Formula	Symmetry	Method	Remark	Calculated band gap [eV]	expt.
URb3Te4	P2/c	r²SCAN+rVV10	-	0.85	-
Pr2PtGeRu2O12	P312	HSE	4f levels left out	2.00	-
Hg<sub>4</sub>SiO<sub>4</sub>	#131	r²SCAN+rVV10	-	1.12	-
GaTi<sub>3</sub>O<sub>6</sub>	#122	r²SCAN+U	-	1.01	-
ZnIn<sub>2</sub>SnSb<sub>4</sub>	#123	r²SCAN+rVV10	-	0.00	-
MnRhBi<sub>3</sub>	#65	r²SCAN+rVV10	-	0.00	-
Cd2CoO4	Fddd	HSE	-	2.54	-
CaBiO(PO<sub>4</sub>)	#14	HSE	-	4.30	-
ThMn<sub>4</sub>Sb<sub>12</sub>	#204	r²SCAN	-	0.00	-
Re2PCl13	P21/m	HSE	-	2.77	-
Be<sub>3</sub>In<sub>2</sub>O<sub>4</sub>	#119	r²SCAN	-	0.00	-
Ca2ScAsS2	I4/mmm	r²SCAN+rVV10	-	0.00	-
Fe<sub>3</sub>TcO<sub>8</sub>	#5	HSE	-	1.28	-
MoP<sub>2</sub>S<sub>2</sub>	#156	HSE	-	1.13	-
Si<sub>3</sub>O<sub>6</sub>I	#166	HSE	-	2.91	-
Ra2Ba4Au3Sb3	P-3m1	r²SCAN+rVV10	-	0.90	-
GaZr<sub>3</sub>N<sub>5</sub>	#10	r²SCAN	-	1.98	-
Ni<sub>2</sub>NbO<sub>5</sub>	#60	HSE	-	2.65	-
ilmenite-type CaPbO<sub>3</sub>	#148	DD-r²SCANH with spin-orbit coupling	-	3.65	-
InAl<sub>2</sub>As<sub>3</sub>	#9	r²SCAN+rVV10	-	1.74	-
Sc<sub>4</sub>B	#187	r²SCAN	-	0.00	-
LiTaIrAl	#216	r²SCAN	-	0.67	-
KLiMg<sub>2</sub>Sb<sub>2</sub>	#164	HSEsol	-	1.66	-
infinite-layer CaCuO<sub>2</sub>	-	r²SCAN	-	0.20	band gap = 1.5 eV